Task: estimate the r2SCAN molecular dynamics result for one impact of a neutral 25 eV Ar atom on β-Si3N4(0001) with 6.0 NH2 and 6.0 NH per nm², after adding 5.3 HCl per nm² (incident along the normal, aimed at a point 0.1 Å from the highest Si atom, on a line that passes 1.22 Å from H 4.1 Å above the top and 0.33 Å from H 3.1 Å above the top, slab at 0 K, depths below the host's highest atom, negative above it) (remark: the total energy wasn't well conserved; one trajectory, not a mean).
Answer: gain in potential energy (at 1.2 fs) -0.01 eV, gain in potential energy (at 7.1 fs) 0.03 eV, gain in potential energy (at 13 fs) 0.63 eV, gain in potential energy (at 19 fs) 3.34 eV, gain in potential energy (at 24 fs) 5.97 eV and gain in potential energy (at 26.5 fs) 5.72 eV

Q: What does r2SCAN molecular dynamics give for the recoil ejection of O from the surface of adsorbate-free Cu2O(111) (O sitting 1.14 Å below the top atom, 4-fold coordinated to substrate Cu, one run after a 7.456 eV kick straight out along the normal, lateral cell area 1.24 nm², 0 K)?
A: The gain in potential energy (at 65.62 fs) is 5.80 eV and the gain in potential energy (at 86.62 fs) is 6.10 eV.

Task: estimate the r2SCAN molecular dynamics result for the recoil ejection of HfCl3 from the surface of amorphous HfO2 with 6.7 OH per nm², then modified (added HCl: 5.0 per nm²) (8.154 eV recoil along the outward surface normal applied to HfCl3 as a unit, bridging ligands included, 4 Hf-O and 1 Cl-Hf surface bonds, Hf 1.85 Å beneath the topmost atom, 1.19 nm² supercell, T = 0 K, single MD trajectory) (remark: may be off, as the trajectory didn't conserve energy well; a learned potential made the glass).
Answer: gain in potential energy (at 23.8 fs) 1.58 eV, gain in potential energy (at 50.8 fs) 3.38 eV, gain in potential energy (at 88.3 fs) 4.90 eV, gain in potential energy (at 134.8 fs) 5.57 eV, gain in potential energy (at 200.8 fs) 5.68 eV and gain in potential energy (at 274.44 fs) 5.31 eV

Q: What does r2SCAN molecular dynamics give for one impact of a neutral 50 eV Ar atom on F-bearing amorphous SiO2, rearranged (normal incidence, impact parameters 0.56 Å to F (1.4 Å deep) and 0.92 Å to Si (2.3 Å deep), slab at 0 K, depth measured from the topmost host atom, positive inward) (remark: one trajectory, not a mean; a learned potential made the glass)?
A: The gain in potential energy (at 29.5 fs) is 17.60 eV, the gain in potential energy (at 41.8 fs) is 15.39 eV, the gain in potential energy (at 70.1 fs) is 28.39 eV, the gain in potential energy (at 119.4 fs) is 25.18 eV, the gain in potential energy (at 189.5 fs) is 21.54 eV and the gain in potential energy (at 251.9 fs) is 18.12 eV.

Task: estimate the r2SCAN molecular dynamics result for the recoil ejection of TiH from the surface of initially bare TiN(100), then modified (added H: 2.8 per nm²) (kick along the outward normal to the group TiH as a whole, which has 5 Ti-N bonds to the surface and whose Ti lies 1.74 Å below the highest atom, 0.71 nm² cell at 0 K, one trajectory after a recoil of 8.873 eV).
Answer: gain in potential energy (at 125.8 fs) 7.91 eV

Task: estimate the r2SCAN molecular dynamics result for the recoil ejection of H from the surface of Si0.5Ge0.5(100)-(2×1), with one H on each dimer atom (kick 50° from the outward normal at a random open azimuth to the H atom, which has 1 H-Ge bond to the surface and is outermost, 1.22 nm² cell at 0 K, one trajectory after a recoil of 4.046 eV).
Answer: gain in potential energy (at 3.5 fs) 1.55 eV, gain in potential energy (at 10.19 fs) 2.91 eV, gain in potential energy (at 22.13 fs) 3.12 eV, gain in potential energy (at 38.02 fs) 3.16 eV and gain in potential energy (at 56.94 fs) 3.17 eV

Task: estimate the r2SCAN molecular dynamics result for one impact of a neutral 25 eV Cl atom on (2×1)-reconstructed silicon (100) surface with one fluorine atom bonded to each dimer atom (normal incidence at 0 K, aimed 0.1 Å off the highest Si, the path missing an F 1.5 Å above the top by 0.59 Å and a top-level Si by 0.10 Å, z measured downward from the host's highest atom, negative above it) (remark: one trajectory, not a mean).
Answer: gain in potential energy (at 34.1 fs) 1.06 eV, gain in potential energy (at 44.4 fs) 3.24 eV, gain in potential energy (at 140.9 fs) 16.47 eV, gain in potential energy (at 251.8 fs) 10.41 eV, gain in potential energy (at 338 fs) 9.79 eV and gain in potential energy (at 456.8 fs) 7.78 eV

Task: estimate the r2SCAN molecular dynamics result for one impact of a neutral 15 eV Ar atom on Mo(110), with half a layer of O in threefold hollows (2×1) (incident along the normal, on a line that passes 0.97 Å from Mo 0.1 Å below the top and 1.70 Å from Mo at the top, slab at 0 K, depths below the host's highest atom, negative above it) (remark: one trajectory, not a mean).
Answer: gain in potential energy (at 162.9 fs) 5.08 eV and gain in potential energy (at 288.9 fs) 4.62 eV

Task: estimate the r2SCAN molecular dynamics result for the recoil ejection of Ge from the surface of initially bare Ge(100), with buckled dimers (p(2×2)), then modified (added O: 0.8 per nm²) (kick along the outward normal to the Ge atom, which has 2 Ge-Ge and 1 Ge-O bonds to the surface and lies 0.07 Å below the highest atom, 1.28 nm² cell at 0 K, one trajectory after a recoil of 6.258 eV).
Answer: gain in potential energy (at 163.88 fs) 3.74 eV and gain in potential energy (at 208.88 fs) 3.71 eV

Task: estimate the r2SCAN molecular dynamics result for one impact of a neutral 5 eV O atom on monolayer of MoS2 (incident along the normal, aimed at a point 0.1 Å from the highest Mo atom, on a line that passes 1.77 Å from S at the top and 1.80 Å from S at the top, slab at 0 K, depths below the host's highest atom, negative above it) (remark: the total energy wasn't well conserved; one trajectory, not a mean).
Answer: gain in potential energy (at 73.6 fs) 2.13 eV, gain in potential energy (at 94.7 fs) 2.45 eV, gain in potential energy (at 220 fs) -0.60 eV, gain in potential energy (at 303 fs) 1.83 eV, gain in potential energy (at 410.3 fs) 2.54 eV and gain in potential energy (at 564.8 fs) 0.54 eV

Task: estimate the r2SCAN molecular dynamics result for the recoil ejection of As from the surface of initially bare GaAs(110), then modified (added Cl: 3.0 per nm²) (kick along the outward normal to the As atom, which has 2 As-Ga and 1 As-As bonds to the surface and lies 0.50 Å below the highest atom, 1.35 nm² cell at 0 K, one trajectory after a recoil of 6.337 eV).
Answer: gain in potential energy (at 14.42 fs) 1.00 eV, gain in potential energy (at 27.38 fs) 2.50 eV, gain in potential energy (at 47.23 fs) 4.09 eV, gain in potential energy (at 73.39 fs) 4.79 eV, gain in potential energy (at 104.65 fs) 4.73 eV and gain in potential energy (at 140.37 fs) 4.45 eV

Task: estimate the r2SCAN molecular dynamics result for the recoil ejection of AlF2 from the surface of OH-terminated a-Al2O3, reconstructed, then dosed with HF at 1.8 nm⁻² (1.11 nm² cell, 0 K, one simulation of a 18.77 eV kick along the outward normal to the whole AlF2 unit, which is anchored by 2 Al-O bonds and whose Al sits 1.68 Å below the top atom) (remark: may be off, as the trajectory didn't conserve energy well; a learned potential made the glass).
Answer: gain in potential energy (at 7.25 fs) 1.28 eV, gain in potential energy (at 14.61 fs) 3.23 eV, gain in potential energy (at 22.21 fs) 5.04 eV, gain in potential energy (at 30.25 fs) 6.61 eV, gain in potential energy (at 40.46 fs) 8.37 eV and gain in potential energy (at 50.96 fs) 9.82 eV

Q: What does r2SCAN molecular dynamics give for the recoil ejection of AlO from the surface of O-modified Al(111) (21.8 O nm⁻² added to the bare surface) (whole AlO group kicked away from the surface along its normal, ligands shared with neighbours included, 4 Al-Al, 3 Al-O and 2 O-Al surface bonds, Al 0.66 Å below the topmost atom, 0.83 nm² slab cell at 0 K, single trajectory, 15.28 eV recoil)?
A: The gain in potential energy (at 66.61 fs) is 11.12 eV, the gain in potential energy (at 83.74 fs) is 11.03 eV and the gain in potential energy (at 102.73 fs) is 11.59 eV.